Computed values

| compound | symmetry | system | functional | 2nd shortest F-O interatomic distance around F [angstrom] | k_stretch(F–O) for the 2nd closest O atom to F [eV/Å²] | d(F–O) for the 3rd nearest O atom [angstrom] | F–O stretching force constant for the 3rd nearest O atom [eV/Å²] | d(F–O) for the 4th nearest O atom [angstrom] | spring constant along the line from fluorine to the 4th closest oxygen atom [eV/Å²] |
|---|---|---|---|---|---|---|---|---|---|
| monoclinic HfO2 | P21/c, #14 | F at an interstitial site (F_i), defect charge of -1 | DFT-r2SCAN | 2.32 | 5.8 | 2.39 | 4.6 | 2.43 | 4.1 |